Task: estimate the HSE06 (partly with r2SCAN force constants) + T-matrix and Boltzmann transport result for N_i in silicon-I (charge +1, no free-carrier scattering) (remark: the same calculation in r2SCAN missed its lab check on dopants that give free carriers; from a small supercell, whose images affect the defect strongly).
Answer: defect density required to reduce the lattice thermal conductivity by 10% at room temperature 4.2e+18 per cm³ and defect density required to reduce the lattice thermal conductivity by 50% at room temperature 7.5e+19 per cm³

Task: estimate the DD-PBE0 on HSE06 geometries result for v_Si in zircon-type hafnium orthosilicate (charge -2, spin 1, about C2 symmetry, nucleus: O with 1 Si at 1.62 Å and 2 Hf at 2.25 to 2.27 Å, 2.22 Å from the atom with the most spin, mean of 2 alike) (remark: this charge is never the stable one).
Answer: ¹⁷O hyperfine coupling (A_xx + A_yy + A_zz)/3 -39.6 MHz, axial component of the ¹⁷O hyperfine tensor, (A∥ − A_iso)/2 -6.69 MHz, ¹⁷O quadrupole coupling constant -3.89 MHz and spin-up minus spin-down electron count in the atom's Voronoi cell 0.080 electrons

Q: What does harmonic transition-state theory on optB88-vdW//rev-vdW-DF2 give for decomposition of surface-bound Rh(cyclo-CH2CH2CHCHCH2CHCHCH) to adsorbed Rh and adsorbed cyclo-CH2CH2CHCHCH2CHCHCH on rhodium (211) (remark: the same calculation in rev-vdW-DF2 missed its lab check on barriers; the barrier may be too low, as DFT didn't follow the whole path; DFT didn't follow the whole path)?
A: The log10 k_fwd (s⁻¹) at 200 °C is 4.8, the log10 k_fwd (s⁻¹) at 300 °C is 6.3, the log10 k_fwd (s⁻¹) at 400 °C is 7.3 and the log10 of the backward rate constant in site⁻¹ s⁻¹ at 300 °C and unit coverages is 5.7.

Q: What does r2SCAN on HSE06 geometries give for Ni_i in monoclinic hafnia [P21/c, no. 14] (charge +3, spin 1/2, about C1 symmetry, nucleus: O with 1 Ni at 1.83 Å and 3 Hf at 2.18 to 2.22 Å, 1.83 Å from the atom with the most spin, the higher in isotropic coupling's size of 2 such) (remark: in a test radical the isotropic part was over 25% off the all-electron value)?
A: The ¹⁷O hyperfine coupling (A_xx + A_yy + A_zz)/3 is -3.43 MHz and the axial component of the ¹⁷O hyperfine tensor, (A∥ − A_iso)/2 is 2.72 MHz.

Task: estimate the r2SCAN+rVV10 on rescaled rev-vdW-DF2 geometries result for Ir in place of one Al atom in the top plane of the Al/Ni-terminated NiAl(110) surface (remark: the same calculation in rev-vdW-DF2 missed its lab check on pure metals).
Answer: formation energy of substitutional Ir on the Al site (referenced to the elemental solids) 1.84 eV and impurity segregation energy, E(this site) − E(same site type 4.2 Å deep) 0.31 eV

Q: What does ωB97M-V//ωB97X-D3(BJ) give for gaseous Rh(OH) (name: hydroxorhodium) (remark: a ground state's spin is unsure; spin-contaminated)?
A: The proportion of Rh 5s character in the extra electron's orbital in the optimised anion structure is 76 %, the proportion of Rh 4d character in the extra electron's orbital in the optimised anion structure is 18 %, the residual weight of the relaxed anion's extra-electron orbital after projecting out the occupied free-atom shells is 5 % and the r.m.s. radius of the attached electron's orbital in the geometry-optimised anion is 2.3 Å.

Task: estimate the TASK result for a stack of amorphous Al2O3 on amorphous Si3N4 (interface 2) (remark: one small model of the interface; the same calculation in HSE06 missed its lab check).
Answer: valence band offset, E_V(a-Si3N4) − E_V(a-Al2O3) 2.10 eV and CBO, CBM of a-Al2O3 minus CBM of a-Si3N4 -0.49 eV

Task: estimate the transition-state theory on rev-vdW-DF2//r2SCAN+rVV10 result for tetrakis(dimethylamido)hafnium adsorbed on a full inhibitor layer of 1-hexyne (bound by BuCCH → C6H9* + ½ H2; 6.3 per nm²) on bare (0001) face of ruthenium (1.57 nm² cell, gas at 10 Pa) (remark: not checked against measurements; with estimated vibrations).
Answer: log10 of the equilibrium fractional coverage by the intact molecule at 250 °C, ignoring reactions -11.0

Q: What does rev-vdW-DF2 give for SiIOH adsorbate on Mo5Si3(110), Si-terminated?
A: The Bader charge on the adsorbate (net) is -0.19 e, the Δφ on adsorption at 1.01 nm² per adsorbate is -0.01 eV and the maximum harmonic vibrational wavenumber of the adsorbate is 3705 cm^-1.

Task: estimate the DFT-r2SCAN result for Se_N at the perfect basal screw dislocation in gallium(III) nitride [P63mc, no. 186] (Burgers vector 1/3⟨11-20⟩, line along ⟨11-20⟩, core structure: shuffle set, in the middle of a six-membered ring, one defect per 12.7 Å of line) (remark: this method missed its lab check in Si).
Answer: defect–dislocation binding energy at E_F = E_V + 0.16 eV, positive for attraction 1.14 eV and defect–dislocation binding energy at E_F = E_V + 2.15 eV, positive for attraction 1.14 eV

Task: estimate the HSE06 on r2SCAN geometries result for an H atom (neighbours Ga at 1.59 Å (which has 3 O), In at 2.10 Å (3 O); nearest O at 2.60 and 2.65 Å) at an O vacancy holding one H (charge -1; as H on metal; the missing O was bonded to 2 In and 1 Ga; nearest metals In at 1.9 Å, Ga at 2.1 Å, In at 2.3 Å, Zn at 2.7 Å and Zn at 3.2 Å) in a-In–Ga–Zn–O with cation ratio In:Ga:Zn = 2:1:1 (remark: such values missed their lab check, which had only other elements; a learned potential made the glass; it may ionize in a larger cell; metals trap two of the electrons, and in HSE06 such forms are almost never as stable as charge +1).
Answer: C_Q (e²qQ/h) of ²H 0.083 MHz and quadrupolar asymmetry 0.11

Q: What does r2SCAN on HSE06 geometries give for Mn on Si's site in 4H-SiC [P63mc] (4H polytype, charge +1, spin 1, on the hexagonal site of Si, about C3v symmetry, nucleus: C with 4 Si at 1.87 to 1.90 Å, 3.61 Å from the atom with the most spin, mean of 3 alike) (remark: may be spin-contaminated; in a test radical the isotropic part was over 25% off the all-electron value)?
A: The isotropic ¹³C hyperfine coupling constant is 0.58 MHz and the ¹³C anisotropic hyperfine parameter b (A∥ = a + 2b) is 0.51 MHz.

Task: estimate the r2SCAN+rVV10 result for an unsupported 6-cation-layer HfO2 (101) slab cleaved from the tetragonal P42/nmc phase (indexed on a 3.6 × 3.6 × 5.2 Å cell, bare, doped with 2 Dy for Hf and 1 O vacancy per 45 Å² cell, dopants in the outermost cation layer) (remark: not checked against measurements; the doped film is only metastable; the k-mesh can miss a band edge; 4f levels left out).
Answer: ionisation potential of the dopant-side surface 6.95 eV, far-side ionization potential (IP) 7.04 eV, dopant-side electron affinity 2.49 eV, electron affinity of the far surface 2.58 eV and calculated bandgap (counting any surface states) 4.46 eV

Q: What does r2SCAN+rVV10 with HSE06 band edges give for C_W in tungstenite (tungsten disulphide) [P63/mmc, no. 194] (in the growth that favours it most, with chemical potentials relative to the elements of 0 eV for C and -2.74 eV for W) (remark: the defect may not keep this charge in a larger cell; not checked against measurements)?
A: The formation energy in the +2 charge state with the Fermi level at the valence band maximum is 6.11 eV.

Q: What does ωB97X-D3(BJ) give for gaseous WCpH⁺ (quartet, cation of: (cyclopentadienyl)hydridotungsten)?
A: The distance from the W centre to the nearest ligand C atom is 2.285 Å, the max. central atom-ligand distance d(W-C) is 2.301 Å, the W–H interatomic distance (central atom to ligand) is 1.770 Å and the Cp–W–H bond angle is 178 deg.

Task: estimate the DFT-PBEsol result for randomly distributed substitutional Lu on Al sites in LuAl3 [Pm-3m, no. 221] (5.8 per 100 lattice sites, or 8% of the Al sites).
Answer: typical d_NN(Lu–Lu) 3.12 Å, typical distance d(Lu–Al) to the closest Al atom 2.93 Å and typical d_NN(Al–Al) 2.87 Å

Q: What does ωB97M-V/C-PCM//B3LYP-D4 with no outer waters give for the formation of [Si(C2H2O3)(OH)2(H2O)] and H2O from [Si(OH)4] and C2H4O3 in aqueous solution (ligand, in any protonation state: glycolate) (remark: not checked against measurements, and ωB97M-V/SMD's mean absolute error on binding constants is 8.1 log units)?
A: The log K_eq at 25 °C is -4.9.

Q: What does PBE0-D3(BJ) give for gaseous SnF4(py) (py: pyridine)?
A: The r(Sn-F) between the central atom and the ligand is 1.907 Å, the r(Sn-N) between the central atom and the ligand is 2.247 Å, the intrinsic atomic orbital partial charge on the central tin is 2.12 e and the Bader charge of the central Sn atom is 2.71 e.

Q: What does RPBE//rev-vdW-DF2 give for SiH2Cl2 adsorbed on Si-terminated ZrSi2(021) (axes c < a < b) (remark: the same calculation in rev-vdW-DF2 missed its lab check)?
A: The adsorption energy E_ads (negative = bound) is 0.20 eV and the formation energy taking HCl(g), SiH4(g) and H2(g) as reference states is -1.22 eV.

Task: estimate the B2GP-PLYP-D3(BJ)//ωB97X-D3(BJ) result for the gas-phase ion-pair formation e⁻ + Se(SiMe3) → Se⁻ + SiMe3⁺ + e⁻ (remark: not checked against measurements).
Answer: thermochemical threshold E_th(0 K) 7.66 eV

Q: What does r2SCAN+rVV10 give for BuSH adsorbed on bare W(110) (coverage 0.88 per nm², intact) (remark: this method missed its lab check; at best metastable, as a reacted form is lower in r2SCAN+rVV10)?
A: The adsorption energy (negative if bound) is -2.16 eV.

Q: What does transition-state theory on r2SCAN+rVV10 give for a single Al adatom at an A-type step on Al(111) with 50% Si in the edge row, at every other site (remark: this method missed its lab check on barriers; the adatom is metastable, as it's lower once it enters or rearranges the surface; the added element's arrangement is assumed; the prefactor is assumed, and may be tenfold off; only a scale, as the barrier is under 3 kT)?
A: The interlayer mass-transport rate per path, exchange mechanism, downward, at 25 °C is 3.2e+12 s⁻¹, the interlayer mass-transport rate per path, exchange mechanism, downward, at 100 °C is 3.2e+12 s⁻¹, the interlayer mass-transport rate per path, exchange mechanism, downward, at 250 °C is 3.2e+12 s⁻¹ and the interlayer mass-transport rate per path, exchange mechanism, downward, at 400 °C is 3.3e+12 s⁻¹.

Q: What does RPBE//rev-vdW-DF2 give for the reaction H2* + I* → HI* + H* on Si-terminated TaSi2(10-12) (remark: the surface itself rearranges)?
A: The E_act vs. separately adsorbed reactants is 1.32 eV.

Task: estimate the r2SCAN-D4//ωB97X-D3(BJ) result for gas-phase negative ion formation via e⁻ + CrOF → CrF + O⁻ (remark: not checked against measurements).
Answer: thermochemical threshold E_th(0 K) 3.89 eV